Computed values

Within r²SCAN+rVV10, Rb2Sc2NpS6 (C2/m) is found to have a number of 4p electrons per rubidium atom in filled states of 6.0, a centroid of the occupied Rb 4p PDOS (E_VBM = 0) of -10.59 eV, a number of 3d electrons per scandium atom in filled states of 1.6, a number of 6d electrons per neptunium atom in filled states of 2.4, a number of 5f electrons per neptunium atom in filled states of 3.9 and a centroid of the occupied Np 5f PDOS (E_VBM = 0) of -0.54 eV.
Pd6Pt2Sn (C2/m) was studied in DFT-r2SCAN, where its number of 5p electrons per tin atom in filled states equals 2.5 and its Sn 5p-band center vs. EF (occupied states) equals -4.55 eV.
LiAuF5 (P-1) was studied in DFT-r2SCAN, where its number of 5d electrons per gold atom in filled states equals 8.3, its centroid of the occupied Au 5d PDOS (E_VBM = 0) equals -4.24 eV, its number of 2p electrons per fluorine atom in filled states equals 5.5 and its centroid of the occupied F 2p PDOS (E_VBM = 0) equals -3.01 eV.
Within r²SCAN+U, LiFe(AsO4)(CO3) (P1) is found to have a number of 4p electrons per arsenic atom in filled states of 1.2, a centroid of the occupied As 4p PDOS (E_VBM = 0) of -4.70 eV, a number of 2p electrons per oxygen atom in filled states of 4.9 and a centroid of the occupied O 2p PDOS (E_VBM = 0) of -2.83 eV.